Computed values

manganese hafnium tantalum nitride (MnHf2TaN5) (space group C2/m) | r²SCAN | formation energy -1.43 eV/atom
yttrium indium nitride (YIn2N3) (space group R3m) | r²SCAN | formation energy -0.65 eV/atom
barium lanthanum gallium arsenide (BaLa2Ga2As4) (space group Pc) | r²SCAN | formation energy -1.24 eV/atom
SnS3 (space group Pnma) | r2SCAN+rVV10 | formation energy -0.31 eV/atom
vanadium nickel copper silicide (V2NiCuSi2) (space group Pmc21) | r²SCAN | formation energy -0.46 eV/atom
BaSrPb2Cd4O8 (space group I4/mmm) | r²SCAN | formation energy -1.49 eV/atom
indium tungsten oxide (In4WO5) (space group P21/c) | r²SCAN | formation energy -1.48 eV/atom
tantalum cobalt silicide (Ta6Co6Si) (space group Cm) | r²SCAN | formation energy -0.25 eV/atom
silver magnesium tin sulfide (Ag2MgSnS4) (space group P-42m) | r²SCAN | formation energy -0.65 eV/atom
lanthanum magnesium oxide (La2MgO4) (space group Pnma) | r²SCAN | formation energy -3.29 eV/atom
strontium copper oxide (Sr2CuO3) (space group Immm) | r2SCAN+U | formation energy -2.38 eV/atom
intermetallic HfNbFe3Al (space group R3m) | r²SCAN | formation energy -0.26 eV/atom